First-principles data

the isolated neutral Al–Cr diatomic system (lowest-energy state found, zero impact parameter, as a function of c.m. collision energy) was studied in scalar-relativistic PBE0 (remark: not checked against measurements), where its distance of closest approach at 1000 eV equals 0.4325 Å and its distance of closest approach at 3000 eV equals 0.2831 Å.
Within scalar-relativistic r2SCAN, the isolated neutral S–Kr diatomic system (lowest-energy state found, zero impact parameter, as a function of c.m. collision energy) (remark: not checked against measurements) is found to have a distance of closest approach at 1 eV of 2.357 Å, a distance of closest approach at 3 eV of 1.851 Å, a distance of closest approach at 10 eV of 1.571 Å, a distance of closest approach at 30 eV of 1.322 Å, a distance of closest approach at 100 eV of 1.039 Å and a distance of closest approach at 300 eV of 0.764 Å.
Within scalar-relativistic CCSD(T), the isolated neutral Ca–Ga diatomic system (lowest-energy state found, zero impact parameter, as a function of c.m. collision energy) (remark: not checked against measurements) is found to have a distance of closest approach at 1 eV of 2.314 Å, a distance of closest approach at 3 eV of 2.007 Å, a distance of closest approach at 10 eV of 1.640 Å, a distance of closest approach at 30 eV of 1.311 Å, a distance of closest approach at 100 eV of 1.000 Å and a distance of closest approach at 300 eV of 0.737 Å.
Within scalar-relativistic LDA, the isolated neutral V–Ru diatomic system (lowest-energy state found, zero impact parameter, as a function of c.m. collision energy) (remark: not checked against measurements) is found to have a distance of closest approach at 1 eV of 1.420 Å, a distance of closest approach at 3 eV of 1.389 Å, a distance of closest approach at 10 eV of 1.311 Å, a distance of closest approach at 30 eV of 1.182 Å, a distance of closest approach at 100 eV of 0.986 Å and a distance of closest approach at 300 eV of 0.793 Å.
an isolated pair of neutral Li and Os atoms (lowest electronic state found, head-on collision, by centre-of-mass energy) was studied in scalar-relativistic LDA (remark: not checked against measurements), where its distance of closest approach at 300 eV equals 0.534 Å, its distance of closest approach at 1000 eV equals 0.3512 Å and its distance of closest approach at 3000 eV equals 0.2205 Å.
Within scalar-relativistic CCSD(T), an isolated pair of neutral Sr and Rh atoms (lowest electronic state found, head-on collision, by centre-of-mass energy) (remark: not checked against measurements) is found to have a distance of closest approach at 10 eV of 1.560 Å, a distance of closest approach at 30 eV of 1.369 Å, a distance of closest approach at 100 eV of 1.128 Å, a distance of closest approach at 300 eV of 0.907 Å, a distance of closest approach at 1000 eV of 0.666 Å and a distance of closest approach at 3000 eV of 0.4721 Å.
the isolated neutral Na–Cs diatomic system (lowest-energy state found, zero impact parameter, as a function of c.m. collision energy) was studied in scalar-relativistic PBE0 (remark: not checked against measurements), where its distance of closest approach at 1 eV equals 2.468 Å, its distance of closest approach at 3 eV equals 2.119 Å, its distance of closest approach at 10 eV equals 1.729 Å, its distance of closest approach at 30 eV equals 1.378 Å, its distance of closest approach at 100 eV equals 1.022 Å and its distance of closest approach at 300 eV equals 0.772 Å.
Within scalar-relativistic PBE0, the isolated neutral Xe–Os diatomic system (lowest-energy state found, zero impact parameter, as a function of c.m. collision energy) (remark: not checked against measurements) is found to have a distance of closest approach at 300 eV of 1.021 Å, a distance of closest approach at 1000 eV of 0.763 Å and a distance of closest approach at 3000 eV of 0.562 Å.
the isolated neutral Sc–Mo diatomic system (lowest-energy state found, zero impact parameter, as a function of c.m. collision energy) was studied in scalar-relativistic ωB97M-V (remark: not checked against measurements), where its distance of closest approach at 1 eV equals 1.725 Å, its distance of closest approach at 3 eV equals 1.629 Å, its distance of closest approach at 10 eV equals 1.459 Å, its distance of closest approach at 30 eV equals 1.267 Å, its distance of closest approach at 100 eV equals 1.023 Å and its distance of closest approach at 300 eV equals 0.804 Å.
an isolated pair of neutral Co atoms (lowest electronic state found, head-on collision, by centre-of-mass energy) was studied in scalar-relativistic LDA (remark: not checked against measurements), where its distance of closest approach at 1 eV equals 1.450 Å, its distance of closest approach at 3 eV equals 1.397 Å, its distance of closest approach at 10 eV equals 1.274 Å, its distance of closest approach at 30 eV equals 1.116 Å, its distance of closest approach at 100 eV equals 0.908 Å and its distance of closest approach at 300 eV equals 0.710 Å.
Within scalar-relativistic MP2, the isolated neutral P–Te diatomic system (lowest-energy state found, zero impact parameter, as a function of c.m. collision energy) (remark: not checked against measurements) is found to have a distance of closest approach at 1 eV of 1.801 Å, a distance of closest approach at 3 eV of 1.730 Å, a distance of closest approach at 10 eV of 1.584 Å, a distance of closest approach at 30 eV of 1.373 Å, a distance of closest approach at 100 eV of 1.075 Å and a distance of closest approach at 300 eV of 0.813 Å.
Within scalar-relativistic PBE0, the isolated neutral Sc–Os diatomic system (lowest-energy state found, zero impact parameter, as a function of c.m. collision energy) (remark: not checked against measurements) is found to have a distance of closest approach at 300 eV of 0.842 Å, a distance of closest approach at 1000 eV of 0.624 Å and a distance of closest approach at 3000 eV of 0.4447 Å.
Within scalar-relativistic ωB97M-V, the isolated neutral Sb–Ir diatomic system (lowest-energy state found, zero impact parameter, as a function of c.m. collision energy) (remark: not checked against measurements) is found to have a distance of closest approach at 1000 eV of 0.757 Å and a distance of closest approach at 3000 eV of 0.558 Å.
Within scalar-relativistic LDA, the isolated neutral Rh–I diatomic system (lowest-energy state found, zero impact parameter, as a function of c.m. collision energy) (remark: not checked against measurements) is found to have a distance of closest approach at 1 eV of 1.855 Å, a distance of closest approach at 3 eV of 1.793 Å, a distance of closest approach at 10 eV of 1.655 Å, a distance of closest approach at 30 eV of 1.466 Å, a distance of closest approach at 100 eV of 1.216 Å and a distance of closest approach at 300 eV of 0.970 Å.
the isolated neutral P–In diatomic system (lowest-energy state found, zero impact parameter, as a function of c.m. collision energy) was studied in scalar-relativistic CCSD(T) (remark: not checked against measurements), where its distance of closest approach at 1 eV equals 1.890 Å, its distance of closest approach at 3 eV equals 1.762 Å, its distance of closest approach at 10 eV equals 1.554 Å, its distance of closest approach at 30 eV equals 1.307 Å, its distance of closest approach at 100 eV equals 1.024 Å and its distance of closest approach at 300 eV equals 0.796 Å.
Within scalar-relativistic Hartree-Fock, the isolated neutral P–Ge diatomic system (lowest-energy state found, zero impact parameter, as a function of c.m. collision energy) (remark: not checked against measurements) is found to have a distance of closest approach at 1000 eV of 0.4924 Å and a distance of closest approach at 3000 eV of 0.3255 Å.